According to r2SCAN, Ca2ZnIn8 (P4/mmm) has a mean Bader basin volume V_Bader of Ca of 14.6 Å3, a mean Bader basin volume V_Bader of Zn of 17.9 Å3 and a mean Bader basin volume V_Bader of In of 28.8 Å3.
At the r2SCAN level, tetragonal GeScY (I4/mmm, no. 139) shows a d(log moment)/d(log volume) of 0.30 and a bulk modulus of elasticity of 75.9 GPa.